[TM] AgPt₂Mg₄ in R-3m, no. 166, Ni_Ag defect, 1 of 4 replaced (remark: doubtful: it includes the strain energy of another functional's geometry): substitution energy E_sub = 0.4 eV
[PBEsol] RaCdSbF in P4/nmm, Se substituting for Sb, 1 in 8 (remark: doubtful): substitution energy E_sub = -0.7 eV
[LDA] SnZn₅Ti₂ in Pbam, no. 55, Ag_Zn defect (site 3 of 3), 1 of 20 replaced (remark: doubtful: it includes the strain energy of another functional's geometry): substitution energy E_sub = 0.5 eV
[PET-OMAD-S (machine-learned potential)] RhLa₂CaBa in P2/m, no. 10, Sc_Ca defect, 1 of 6 replaced: substitution energy E_sub = 0.1 eV